First-principles data

With r2SCAN+D3(BJ), we obtain for SiP (silicon phosphide) (C2/m, no. 12) ([010] axis strained uniaxially by -1.5%) a lattice constant a of 15.85 Å, a lattice constant b of 3.465 Å, a lattice constant c of 9.294 Å, a density of 2.416 g/cm³, a mean distance to the nearest neighbour of 2.256 Å and a shortest distance from P to its first shell of neighbours of 2.250 Å. Experiment gives unstrained SiP (Cmc21) a density of 2.4 g/cm³ (powder).
Calculations on CsPSSe<sub>2</sub> (Immm, no. 71) ([100] axis strained uniaxially by -1.6%) with DFT-HSE06 yield a lattice constant a of 7.415 Å, a lattice constant b of 9.661 Å, a lattice constant c of 9.905 Å, a density of 3.313 g/cm³, a mean distance to the nearest neighbour of 2.462 Å and a shortest distance from S to its first shell of neighbours of 2.142 Å.
With DFT-HSE06, we obtain for SnSiO<sub>4</sub> (I-4, no. 82) (+4.5% (001) biaxial strain) a lattice constant a of 5.555 Å, a lattice constant c of 7.560 Å, a density of 3.001 g/cm³, a mean distance to the nearest neighbour of 1.673 Å, a shortest distance from O to its first shell of neighbours of 1.622 Å and a longest distance from O to its first shell of neighbours of 1.622 Å.
With DFT-HSE06, we obtain for ZnGa2SiP4 (I-42m) a lattice constant a of 5.436 Å, a lattice constant c of 10.69 Å, a density of 3.751 g/cm³ and a mean distance to the nearest neighbour of 2.299 Å.